formula & symmetry & case & theory & remark & result \\
\hline
Σ43 (335)[1-10] symmetric tilt grain boundary in rock-salt TiN & - & - & r2SCAN + Landauer transport & this method missed its lab check on pure metals' clean boundaries; may not be converged & resistance-area product 1.22 fΩ m²; mean electron reflectivity 61.3 %; conductance per area from the Landauer formula 0.5040 ×10¹⁵ S/m² \\
the gas-phase reaction Ti(N(CH3)2)4 + cyclo[CH2SiH2CH2SiH2] → Ti(CH2SiH2CH2SiH2N(CH3)2)(N(CH3)2)3 & - & second reactant: a molecular model of a carbosilane ring of two Si; surface modeled: a low-k organosilicate & r2SCAN-D4//ωB97X-D3(BJ) & not checked against measurements & enthalpy change of the reaction at 298 K -57.5 kJ/mol \\
pair of neutral Ni and Cs atoms in vacuum & - & lowest electronic state found, relative to the separate atoms & scalar-relativistic ωB97M-V & not checked against measurements & E$_{int}$ at R = 0.3 Å 9306.1 eV; E$_{int}$ at R = 0.35 Å 6251.7 eV; E$_{int}$ at R = 0.4 Å 4391.4 eV; E$_{int}$ at R = 0.45 Å 3108.1 eV; E$_{int}$ at R = 0.5 Å 2216.8 eV; E$_{int}$ at R = 0.6 Å 1209.6 eV \\
gaseous Y(C5Me5)2(C6H8N) (C6H8N has SMILES Cc1ccc(C)[n-]1) & - & from the crystal with space group P21/c, 4 formula units per primitive cell & r2SCAN on an unrelaxed geometry taken from a crystal & - & energy of the S = 1 state relative to the S = 0 state 264 kJ/mol \\
the gas-phase dissociative ionization e⁻ + Rh(allyl)(CO)3 → Rh(allyl)(CO)2⁺ + CO + 2 e⁻ & - & - & r2SCAN-D4//ωB97X-D3(BJ) & not checked against measurements & thermochemical threshold E$_{th}$(0 K) 8.69 eV \\
the gas-phase dissociative ionization e⁻ + ZrClBr → ZrBr + Cl⁺ + 2 e⁻ & - & - & B2GP-PLYP-D3(BJ)//ωB97X-D3(BJ) & not checked against measurements; a ground state's spin is unsure & thermochemical threshold E$_{th}$(0 K) 18.31 eV \\
amorphous TiO2 with 4.1 OH per nm² & - & (benzene)(1,3-cyclohexadiene)ruthenium adsorbed, 1.46 nm² cell, gas at 10 Pa & transition-state theory on rev-vdW-DF2//r2SCAN+rVV10 & not checked against measurements; one patch of a glass that a learned potential made & lg θ$_{eq}$ for molecular adsorption at 250 °C, with no reactions considered -5.6 \\
pair of neutral O and Bi atoms in vacuum & - & lowest electronic state found, head-on collision, by centre-of-mass energy & scalar-relativistic r2SCAN & not checked against measurements; lacks spin-orbit coupling, which matters here & r$_{min}$ at 1 eV 1.532 Å; r$_{min}$ at 3 eV 1.481 Å; r$_{min}$ at 10 eV 1.366 Å; r$_{min}$ at 30 eV 1.200 Å; r$_{min}$ at 100 eV 0.962 Å \\
interstitial hydrogen near the interface between amorphous HfO$_2$ and monolayer MoS$_2$ & - & 0.3 Å into the monolayer MoS2 from interface 1, bonded to 1 O at charge +1, bonded to 1 Hf at charge -1 & HSE06+D3(BJ) & one site in one model; one charge is only metastable; its depth differs with its charge; this method missed its lab check; includes rebonding & mass-weighted displacement ΔQ between charge states +1 and -1 13.2 amu^½ Å \\
gaseous Co(MeCp)2 & - & name: bis(methylcyclopentadienyl)cobalt & ωB97M-V//ωB97X-D3(BJ) & - & Co 3d component of the MO emptied upon vertical ionization 54 %; C 2p component of the MO emptied upon vertical ionization 45 %; root-mean-square (RMS) radius of the orbital from which the electron is removed in vertical ionization 1.7 Å \\
α-cristobalite SiO2(101) with 4.9 single silanols per nm² & - & surface O atom (bonded to H and Si, and to Ru of the adsorbate; 0.1 Å above the adsorbate-free surface's top heavy atom) beside the adsorbed product of the step O-Ru(C5H5)* + N2H4 → O-Ru(NHNH2)* + CpH (earlier: RuCp2 binds at O-H and loses Cp as CpH), coverage 0.61 per nm² & HSE06 ΔSCF on r2SCAN+rVV10 geometries & its lab check passed, but had no case like this; the product may have lower forms & O 1s XPS binding energy referred to the vacuum level of the surface before adsorption and calibrated to a single measured peak 539.78 eV; O 1s BE shift from the substrate signal 1.83 eV \\
gaseous Ti(C5Me5)(C7H15N2)(Me)2 (C7H15N2 has SMILES CCN=C[N-]C(C)(C)C) & - & from the crystal with space group P21/c, 4 formula units per primitive cell, hypothetical packing copied from the Zr analogue, an ordered model of a disordered crystal & r2SCAN on an unrelaxed geometry taken from a crystal & - & energy of the S = 1 state relative to the S = 0 state 192 kJ/mol \\
SiH$_3$SiH/C54-TiSi$_2$(131) (Si/Ti-terminated, axis convention a < b < c) & - & - & rev-vdW-DF2 & an adsorbate has partly split & Bader charge on the adsorbate (net) -0.76 e; Δφ on adsorption at 1.11 nm² per adsorbate 0.10 eV; highest harmonic wavenumber of the adsorbate 2123 cm⁻¹ \\
bare W(110) & - & ZrCl4 adsorbed, 1.13 nm² cell & transition-state theory on r2SCAN+rVV10 & the adsorbed molecule has a nearly broken bond & E$_a$(molecular desorption, 250 °C) in the Arrhenius rate law 3.34 eV; base-10 logarithm of the Arrhenius A factor for non-dissociative desorption in s⁻¹ at 250 °C 17.7; base-10 logarithm of the rate constant for desorption of the intact molecule in s⁻¹ at 150 °C -22.1; base-10 logarithm of the rate constant for desorption of the intact molecule in s⁻¹ at 250 °C -14.5; base-10 logarithm of the rate constant for desorption of the intact molecule in s⁻¹ at 350 °C -9.3; base-10 logarithm of the rate constant for desorption of the intact molecule in s⁻¹ at 450 °C -5.6 \\
o-HfO$_2$ & Pca2$_1$, #29 & N replacing O, charge +2, spin 1/2, on the O site with 3 Hf at a mean 2.10 Å, about C1 symmetry, nucleus: Hf with 6 O at 1.99 to 2.28 Å and 1 N at 2.10 Å, 2.1 Å from the atom with the most spin & r2SCAN on HSE06 geometries & the electron may be partly the host's own & Voronoi atomic spin population ρ 0.000 electrons \\
h-BN & P63/mmc & Si on B's site & DD-RSH-CAM & - & nearest-neighbor Si-N distance (charge state +1) 1.66 Å; Si displacement from the ideal lattice site, charge state +1 0.81 Å; nearest-neighbor Si-N distance (charge state 0) 1.67 Å; Si displacement from the ideal lattice site, charge state 0 0.51 Å; nearest-neighbor Si-N distance (charge state -1) 1.72 Å; Si displacement from the ideal lattice site, charge state -1 0.86 Å \\